Calculated properties

Crystal & Symmetry & Case & Theory & Remark & Result \\
\hline
bimolecular gas-phase exchange AlF$_{3}$ + SiH(CH$_{3}$)$_{3}$ → AlHF$_{2}$ + SiF(CH$_{3}$)$_{3}$ & - & - & ωB97X-D3(BJ) & - & distance between the newly bonded Al and H atoms in the first product 1.56 Å; Mayer bond index for the Al-H bond formed in the first product 0.97; Hirshfeld partial charge on the Al atom of the first product 0.72 e; Si–F internuclear separation for the new bond in the second-listed product 1.62 Å; Mayer bond order of the new Si-F bond in the second product 1.07; q$_{Hirshfeld}$(Si) in product 2 0.45 e \\
gaseous Co(CO)2(NO)(PH3) & - & name: dicarbonyl(nitrosyl)(phosphine)cobalt & ωB97M-V//ωB97X-D3(BJ) & not checked against measurements; unsure, as CCSD(T) disagrees; spin-contaminated & adiabatic ionisation potential (AIP) 7.04 eV \\
the reaction HCOOH* → HCO* + OH* on Ir(211) precovered with 1.6 (EtCp) per nm² & - & 1.82 nm² cell & optB88-vdW//rev-vdW-DF2 & the same calculation in rev-vdW-DF2 missed its lab check on clean surfaces' barriers; any barrier to entering the layer is left out & apparent activation energy relative to the gas-phase reactant -0.57 eV \\
AlSc & Pm-3m & vacancy-mediated migration of Mg, Sc-site species + V_Sc pair, chemical-potential range cut off by elemental precipitation or spontaneous vacancies, stability against other compounds not imposed & optB86b-vdW on r²SCAN geometries & the same calculation in r2SCAN missed its lab check; the whole cell distorts, so it may depend on the cell's size; an upper bound; diffusion in real samples may be far faster & Sc-rich activation energy for diffusion via equilibrium vacancies 2.65 eV; Al-rich activation energy for diffusion via equilibrium vacancies 1.70 eV \\
polar orthorhombic (Pca21) HfO2 with La on 6.25% of the cation sites and compensating vacancies on 1.56% of the O sites, with the dopants filling adjacent cation planes in turn, normal to the polar phase's b axis & - & stress-free, Hf30La2O63 cell & HSE06 & not checked against measurements & VRH bulk modulus 195 GPa; shear modulus (Voigt–Reuss–Hill average) 104 GPa \\
Si(100)-(2×1) surface with every surface dimer terminated by one Cl per atom & - & etch step Cl(g) → Cl (on its neighbour Si), with none of the surface's bonds parted (the first reaction of Cl• near the C-Si back bond of (*Si)2(*SiCl)CCl; C in place of the reacting Si atom), 1.18 nm^2 surface supercell & r²SCAN+rVV10 & not checked against measurements; without the halogen atom's spin-orbit coupling & binding energy of the reactant on the surface before reaction (negative if bound) -0.36 eV \\
uncovered (110) face of molybdenum & - & C atom (bonded to 3 H and O; one of 3 alike) of intact adsorbed Si(nPr)(OMe)3, adsorbed at an areal density of 0.65/nm² & r²SCAN ΔSCF on r²SCAN+rVV10 geometries & not checked against measurements; at best metastable, as a reacted form is lower & core-level C 1s binding-energy shift (relative to C bonded to 3 H and O in gaseous Si(nPr)(OMe)3, a mean over 3 such atoms, after adding the adsorbate-free surface's work function) -0.73 eV; initial-state part of the C 1s shift (relative to C bonded to 3 H and O in gaseous Si(nPr)(OMe)3, a mean over 3 such atoms, after adding the adsorbate-free surface's work function) 1.95 eV; final-state (screening) part of the C 1s shift (relative to C bonded to 3 H and O in gaseous Si(nPr)(OMe)3, a mean over 3 such atoms, after adding the adsorbate-free surface's work function) -2.68 eV \\
amorphous oxide of In and Zn in the atomic ratio 1:3 & - & O atom (bonded to 2 In and 2 Zn; 2.92 Å from the defect) at an O vacancy with one H 3.2 Å away (charge -1; as H on metal; the missing O was bonded to 4 Zn; the metals nearest to the vacant site are Zn at 1.5 Å, Zn at 1.6 Å, Zn at 2.0 Å, Zn at 2.7 Å and Zn at 3.2 Å) & HSE06 on r²SCAN geometries & such values missed their lab check; a learned potential made the glass; it may ionize in a larger cell; metals trap two of the electrons, and in HSE06 such forms are almost never as stable as charge +1 & ¹⁷O quadrupolar coupling constant C_Q 3.05 MHz \\
Al7BN8 & Cm & Sc on B's site, an ordered alloy & r²SCAN with HSE06 band edges & a further charge may be stable & single stable charge state of the dopant 0.00 e \\
InSb (F-43m) with C on 1.56% of the Sb sites (2.3×10²⁰ cm⁻³) & - & periodic array of neutral dopants, at the undoped r2SCAN+rVV10 lattice, no spin-orbit coupling & TASK on r²SCAN geometries & the same calculation in HSE06 missed its lab check & calculated bandgap shift upon doping, measured between the host-like band edges -0.143 eV \\
dissociation of adsorbed CH$_{3}$NH$_{2}$ into adsorbed CH$_{3}$ and NH$_{2}$ on the Al-terminated (110) surface of D0₂₃ ZrAl$_{3}$ & - & - & rev-vdW-DF2 & - & TS C···N distance (bond cleavage) 2.25 Å; ν$_{imag}$ of the transition state (magnitude, slab frozen) 584 1/cm; net Bader charge of the adsorbate at the transition state -0.60 e; zero-point energy contribution to the forward activation barrier -0.20 eV \\
a shorted capacitor of polar (Pca21) ZrO2 (001) between W(110) electrodes & - & 8 cation planes thick, bcc W strained to fit the film, abrupt single-domain model, polarization counted from cubic fluorite, with 1/2 O added and 1/2 H added for each outermost cation at its top interface, polarized toward the top interface, at the interface that the polarization points away from & r²SCAN+rVV10 & not checked against measurements & surface density of contacts between the film's O and the electrode's W 17.5 per nm²; shortest O(film)–W(electrode) distance 2.04 Å; ⟨d⟩ of O(film)–W(electrode) contacts 2.16 Å; surface density of contacts between the film's Zr and the electrode's W 28.8 per nm²; shortest Zr(film)–W(electrode) distance 2.97 Å; ⟨d⟩ of Zr(film)–W(electrode) contacts 3.44 Å \\